First-principles data

We ran LDA on the polar Pca2₁ phase of Hf0.5Zr0.5O2 with 6.25 cat.% Al and compensating vacancies on 1.56% of O sites (lattice-matched to the polar phase's (001) plane under -1% biaxial strain, own minimum-energy orientation, cation disorder from a single Hf15Zr15Al2O63 SQS) (remark: not checked against measurements) and found that its pseudocubic lattice parameter, shortest axis is 4.928 angstrom, its second-longest pseudocubic lattice parameter is 5.036 angstrom and its pseudocubic long-axis length is 5.127 angstrom.
When the reaction RuO4 → RuO3* + O* at a full inhibitor layer of 1,2,4-triazole (bound by triazole → C2H3N3*; 3.8 per nm²), less one molecule per cell, on bare Ru(0001) (1.57 nm² cell, gas at 10 Pa) is calculated with transition-state theory on r2SCAN+rVV10 (remark: not checked against measurements; from a constrained structure, not a true saddle; with estimated vibrations), the log10 of the rate constant of the reverse reaction in s⁻¹ at 250 °C is 8.8 and the log10 of the reactive sticking probability at 250 °C is 0.0.
We ran PBEsol + Landauer transport on the asymmetric 45.0° grain boundary (4 -4 1)/(-1 -14 10) (Σ99) in fcc Rh (remark: the same calculation in r2SCAN missed its lab check) and found that its RA is 0.478 fΩ m², its average reflection probability R for electrons incident from the (4 -4 1) grain is 52.0 %, its average reflection probability R for electrons incident from the (-1 -14 10) grain is 52.8 % and its areal Landauer conductance is 1.095 ×10¹⁵ S/m².
We ran r2SCAN+rVV10 on polar orthorhombic (Pca21) ZrO2 with Al on 6.25% of the cation sites and F on 3.12% of the anion sites (zero external stress, random alloy modelled by one Zr30Al2O62F2 SQS) and found that its mean static dielectric constant at fixed strain is 25.4, its ε11^S (static, a = long axis) is 20.8, its static dielectric constant along b at fixed strain is 26.7 and its static k value along the polar c axis at fixed strain is 28.5.
We ran LAK on r2SCAN geometries on an O atom (bonded to 2 In, 1 Ga and 1 Zn; 3.80 Å from the defect) at an O vacancy holding one H (charge +1; as H on metal; the missing O was bonded to 2 In and 1 Ga; nearest metals Ga at 1.9 Å, In at 2.4 Å, In at 2.9 Å, Zn at 3.3 Å and Zn at 4.0 Å) in low-density a-InGaZnO4 model with ρ = 4.75 g·cm⁻³ (remark: such values missed their lab check; a learned potential made the glass) and found that its ¹⁷O quadrupole coupling constant (C_Q) is -2.73 MHz.
When La on Al's site in InAl7N8 (space group Cm) (an ordered alloy, on the 2a site with 4 N neighbours at a mean 1.91 Å, with chemical potentials relative to the elements of -2.89 eV for La and -3.06 eV for Al) is calculated with r2SCAN with HSE06 band edges (remark: not converged with the cell's size; not checked against measurements), the energy of formation for net charge +1 with the electron chemical potential at the VBM is 1.62 eV, the energy of formation for net charge 0 with the electron chemical potential at the VBM is 2.28 eV, the energy of formation for net charge -1 with the electron chemical potential at the VBM is 7.50 eV and the formation energy with the Fermi level at midgap is 2.28 eV.
We ran DD-RSH-CAM on Hf_Y in YAG (YAG) (space group Ia-3d, cubic) (remark: a lower state may be missing; a further charge may be stable; this method missed its lab check) and found that its highest stable defect charge state is 1 e.
We ran ωB97X-D3(BJ) on the transition state of the gas-phase protolysis Pt(MeCp)(CH3)3 + HI → Pt(MeCp)(CH3)2I + CH4 (reaction step 2 of 2 on the singlet potential energy surface) and found that its Pt–C distance (bond broken in the reaction) is 2.63 angstrom, its MBO of the Pt–C bond that breaks in the reaction is 0.30, its H–I distance (bond broken in the reaction) is 2.76 angstrom, its MBO of the H–I bond that breaks in the reaction is 0.10, its distance between the Pt and I atoms that become bonded in the reaction is 3.64 angstrom and its Mayer bond order of the new Pt–I bond made by the reaction is 0.25.
We ran HSE06 on r2SCAN+rVV10 geometries on anatase TiO2 co-doped with 1 Ga and 1 V on Ti sites per 8 formula units (lowest-energy configuration found, zero stress) (remark: the same calculation in r2SCAN+rVV10 missed its lab check; these methods wrongly put other TiO2 phases below rutile) and found that its energy with the rutile phase taken as zero is -39.5 meV per formula unit.
When a free pair of neutral rhodium and lutetium atoms (lowest-energy electronic solution found, head-on encounter, energy as ECM) is calculated with scalar-relativistic MP2 (remark: not checked against measurements; less sure, as one determinant describes the pair poorly; far from CCSD(T), as second order isn't enough), the closest-approach distance at 1 eV is 1.640 angstrom, the closest-approach distance at 3 eV is 1.602 angstrom and the closest-approach distance at 10 eV is 1.504 angstrom.
When the reaction CH3Cl(g) → CH3* + Cl* (dissociative adsorption; CH3 goes to the C atom and Cl to the Si atom) at an atom of a step's edge and a top atom bonded to it (bare Si and bare C) on otherwise H-covered 4H-SiC(000-1) with bilayer steps (2.62 nm² cell) is calculated with HSE06-D3(BJ)//r2SCAN+rVV10 (remark: r2SCAN+rVV10 missed its lab check on barriers), the energy barrier measured from the adsorbed state is 1.07 eV, the TS energy vs. separated reactants is 0.40 eV, the reverse activation energy is 4.60 eV and the Ea,overall (largest energy increase from any state to a later one) is 1.07 eV.
We ran RPBE//r2SCAN+rVV10 on the removal of one surface atom as H2O(g) on reorganized amorphous SiO2 surface with OH termination after HF adsorption to a coverage of 2.8 nm⁻² (1.45 nm^2 surface supercell) (remark: not checked against measurements; a rebuilt layer, which a real surface needn't reach; an upper bound; one patch of a glass that a learned potential made) and found that its lowest-energy removal cost among the sites examined, any ligands taken off the surface is 0.11 eV.
We ran HSE06 on diffusion of interstitial As in wurtzite gallium nitride (space group P63mc, hexagonal) (path: the lowest for long-range travel within one plane, charge +3) (remark: not checked against measurements) and found that its activation barrier for hopping is 1.18 eV.
When a Zn atom (neighbours O at 1.90, 1.93 and 2.11 Å; H at 1.55 Å; nearest metal Zn at 2.55 Å; 1.55 Å from the defect) at an O vacancy holding one H (charge -1; as H on metal; the missing O was bonded to 1 In and 3 Zn; nearest metals Zn at 1.5 Å, Zn at 2.0 Å, Zn at 2.1 Å, In at 2.1 Å and In at 3.5 Å) in a-InZnO (In:Zn = 1:3) is calculated with HSE06 on r2SCAN geometries (remark: such values missed their lab check; a learned potential made the glass; it may ionize in a larger cell; metals trap two of the electrons, and in HSE06 such forms are almost never as stable as charge +1; the sign means little, as η is near 1), the nuclear quadrupole coupling constant C_Q of ⁶⁷Zn is -29.5 MHz and the quadrupole asymmetry parameter η is 0.85.
When the decomposition Ir(CH2CHCH2)2* → Ir(CH2CHCH2)(CH2CHCH)* + H* over Si-terminated IrSi(011), indexed with b < a < c is calculated with harmonic transition-state theory on optB88-vdW//rev-vdW-DF2 (remark: the same calculation in rev-vdW-DF2 missed its lab check on barriers), the log10 k_fwd (s⁻¹) at 200 °C is 5.4, the log10 k_fwd (s⁻¹) at 300 °C is 7.0, the log10 k_fwd (s⁻¹) at 400 °C is 8.1 and the 300 °C reverse rate constant per site at unit coverages, log10(k/s⁻¹) is 6.7.
When Ce-doped polar orthorhombic (Pca2_1) HfO2 with Ce on 6.25% of cation sites, the dopants filling adjacent cation planes normal to the polar phase's c axis in turn (zero stress, Hf30Ce2O64 supercell, homogeneous switching via Pbcm with O atoms crossing the cation planes) is calculated with LDA (remark: not checked against measurements), the transition-state energy for polarization switching, relative to the initial polar state is 161.2 meV per formula unit, the energy difference between the reversed and initial states at fixed dopant positions is -0.1 meV per formula unit and the Psp (half the switching charge along c) is 68.9 μC cm⁻².
When an In atom (neighbours O at 2.03, 2.17, 2.26 and 2.32 Å; H at 1.76 Å; nearest metal Zn at 3.38 Å; 1.76 Å from the defect) at an O vacancy holding one H (charge -1; as H on metal; the missing O was bonded to 2 In, 1 Ga and 1 Zn; nearest metals In at 2.0 Å, Zn at 2.0 Å, Ga at 2.5 Å, In at 2.6 Å and Zn at 3.1 Å) in amorphous oxide with a metal composition of In:Ga:Zn = 1:3:6 is calculated with LAK ΔSCF on r2SCAN geometries (remark: not checked against measurements; a learned potential made the glass; the structure isn't a minimum in HSE06; metals trap two of the electrons, and in HSE06 such forms are almost never as stable as charge +1; includes a lasting rearrangement of the glass; without the cell's charged background, about 0.2 eV higher per unit of positive charge), the ΔBE(In 3d) relative to the In mean in the defect-free film is 0.10 eV.
When gaseous MoI3 (name: molybdenum triiodide) is calculated with ωB97M-V without VV10//ωB97X-D3(BJ) (remark: not checked against measurements), the mean static electronic polarisability is 23.0 Å³.
We ran harmonic transition-state theory on RPBE//rev-vdW-DF2 on the dissociation of adsorbed CH3CH(CH2)NC(CH3)N into adsorbed CH3C(N)NCH(CH2)CH2 and H on the Al/Co-terminated CoAl(110) surface and found that its log10 k_fwd (s⁻¹) at 200 °C is 0.6, its log10 k_fwd (s⁻¹) at 300 °C is 2.8, its log10 k_fwd (s⁻¹) at 400 °C is 4.3 and its 300 °C reverse rate constant per site at unit coverages, log10(k/s⁻¹) is 3.8.
We ran PBEsol on HSE06 geometries on interstitial N in monoclinic ZrO2 (space group P21/c) (charge -2, spin 1/2, about C1 symmetry, nucleus: Zr with 7 O at 2.10 to 2.44 Å and 1 N at 2.17 Å, 2.17 Å from the atom with the most spin) (remark: this charge is never the stable one; the isotropic part lacks core polarization) and found that its ⁹¹Zr dipolar hyperfine term T (A∥ = a_iso + 2T) is -1.79 MHz.
We ran r²SCAN on a Si dangling bond (Si_3≡Si•) with added H near the HfO2/Si(001) interface (at a depth of 0.6 Å in Si, measured from interface 1 between its upper (001) face and HfO2) (remark: one site in one model; this method missed its lab check) and found that its Si-H bond length, charge state 0 is 1.480 angstrom, its harmonic ν(Si-H) at charge state 0 is 2241 1/cm, its anharmonic Si–H stretching frequency, charge state 0 is 2176 1/cm, its harmonic Si-D stretch wavenumber at charge state 0 is 1613 1/cm and its anharmonic stretch wavenumber of the Si-D bond, charge 0 is 1579 1/cm.
When H_i-Mg_Hf in orthorhombic hafnia (HfO2) (space group Pca21, orthorhombic) (lowest-energy structure taken separately for each charge) is calculated with DD-r2SCAN (remark: the pair may not be bound; not checked against measurements), the trace of the relaxation volume tensor for q = -3, EF at the VBM is 6.7 Å³, the Ω_rel for q = -3 with EF at the conduction-band minimum is 1.2 Å³, the dΔE_f/dε for (001) in-plane biaxial strain (positive in tension), q = -3, εF = 0 at the VBM is -61 meV/% and the formation energy change per unit tensile strain under [100] uniaxial stress, q = -3, EF at the valence band maximum is 54 meV/%.
We ran B3LYP-D4/C-PCM on the intermediate in the aqueous cleavage of the B-F bond of [B(OH)F2-F]⁻ by water (3 further explicit waters, in pure water, dissociative path; at this point: with the bond broken and nothing in its place) and found that its boron–fluorine separation along the bond to the leaving group is 3.291 angstrom.
When O diffusion in Ir toward the stepped (211) surface (oxygen overlayer of 9.6 atoms/nm² (7 per cell), most loosely bound atom migrating from its most stable interstitial site in the top 2.15 Å to its most stable adsorption site, others left adsorbed) is calculated with BEEF-vdW + harmonic transition-state theory on rescaled rev-vdW-DF2 geometries and vibrations (remark: not checked against measurements; metastable, as a structure with another adatom moved lies lower; rough, as the saddle is mainly a motion of other atoms; the saddle leads to a state with another adatom moved), the log₁₀(k/s⁻¹) at 200 °C is 12.9, the log₁₀(k/s⁻¹) at 300 °C is 13.0 and the log₁₀(k/s⁻¹) at 400 °C is 13.0.
When an In atom (bonded to 6 O; 2.82 Å from the defect) at an O vacancy holding two H (charge +2; as one H on metal and a hydroxyl; the missing O was bonded to 3 In and 1 Zn; nearest metals In at 2.0 Å, Zn at 2.1 Å, In at 2.3 Å, In at 2.7 Å and Ga at 3.1 Å) in amorphous oxide with a metal composition of In:Ga:Zn = 4:2:3 is calculated with HSE06 on r2SCAN geometries (remark: such values missed their lab check, which had only other elements; a learned potential made the glass), the C_Q(¹¹⁵In) is -160 MHz.
When indium-doped wurtzite GaN (33.3% of cation sites) (zero stress, one Ga32In16N48 SQS supercell, coherent switching path through the planar layered-hexagonal structure) is calculated with r2SCAN+rVV10, the mean anion–cation relative displacement is 1.310 angstrom and the path-averaged dynamical charge of the anion is -2.97 e.
When boron incorporated interstitially at the coincidence phase boundary between (110)-oriented NiAl and (0001)-oriented ruthenium (interfacial solute density of one atom per 0.93 nm², 8:15 surface cells in coincidence at 30°, ruthenium layer strained by -0.2% and -2.2%) is calculated with PBEsol (remark: not checked against measurements; an idealized interface, with no sites tried inside the Ru), the segregation energy for the energetically preferred site, interstitial solute in bulk NiAl as reference (negative = stable segregation) is -3.13 eV.
We ran LAK on r2SCAN geometries on an O atom (bonded to 3 In; to 4 In without the defect; 3.60 Å from the defect) at interstitial H (charge -1; as a hydroxyl; nearest metals In at 2.7 Å, In at 2.7 Å, In at 2.9 Å, In at 3.1 Å and Zn at 3.1 Å) in amorphous In-Zn oxide (In:Zn = 1:1) (remark: such values missed their lab check; a learned potential made the glass; it may ionize in a larger cell; metals trap two of the electrons, and in HSE06 such forms are almost never as stable as charge +1; includes a lasting rearrangement of the glass; the sign means little, as η is near 1) and found that its ¹⁷O quadrupole coupling constant (C_Q) is -4.36 MHz.
When CH3F* on Ni/Si-terminated NiSi(111) is calculated with r2SCAN+rVV10//rev-vdW-DF2 (remark: the same calculation in rev-vdW-DF2 missed its lab check), the adsorbate binding energy (negative = attractive) is -0.28 eV and the formation energy (gas-phase references: CH4, HF, H2) is 0.92 eV.
We ran r2SCAN-D4//PBE0-D3(BJ) on the gas-phase reaction Zr(OiPr)4 + H2S → Zr(OiPr)3(SH) + iPrOH (remark: not checked against measurements) and found that its enthalpy change of the reaction at 298 K is 33.3 kJ/mol.
We ran transition-state theory on rev-vdW-DF2//r2SCAN+rVV10 on the reaction Ru(tmm)(CO)3 → Ru(tmm)(CO)2* + CO* (Ru(tmm)(CO)3 = tricarbonyl(trimethylenemethane)ruthenium) at a full inhibitor layer of ethanol (bound by EtOH → C2H5O* + ½ H2; 6.7 per nm²), less one molecule per cell, on bare TiN(100) (1.78 nm² cell, gas at 10 Pa) (remark: not checked against measurements; the product can fall back, so it assumes a further step that takes 1 s; with estimated vibrations) and found that its log₁₀ of the net reaction rate per surface site (s⁻¹) at 150 °C, side reactions ignored is -28.9, its log₁₀ of the net reaction rate per surface site (s⁻¹) at 250 °C, side reactions ignored is -26.0 and its log₁₀ of the net reaction rate per surface site (s⁻¹) at 350 °C, side reactions ignored is -24.0.
We ran HSE06 on Se_O in cubic magnesium oxide (MgO) (space group Fm-3m, cubic) and found that its ZPL of the conduction-band-to-defect transition (initial charge state +1) is 5.49 eV, its relaxation energy E_rel (electron capture, initial charge +1) is 0.98 eV, its mean phonon energy ħω for electron capture at q = +1 is 72 meV, its lower limit on the Huang–Rhys factor for electron capture by a center of charge +1 is 13.6, its classical activation energy for non-radiative electron capture by a centre of charge +1 is 5.17 eV and its emission peak energy for radiative electron capture in charge state +1 is 4.51 eV.